Calculated properties

formula & symmetry & case & method & result \\
\hline
WC-type molybdenum mononitride & P$\bar{6}$m2, no. 187 & - & r²SCAN+D3(BJ)-ATM & density of states within about 0.4 eV of the Fermi level 0.550 states/eV per atom \\
Au$_2$Zn$_4$Zr$_3$ & C2/m, no. 12 & (001)-oriented surface, 7.0 Å thick & PBEsol & density of states within about 0.2 eV of the Fermi level 0.614 states/eV per atom \\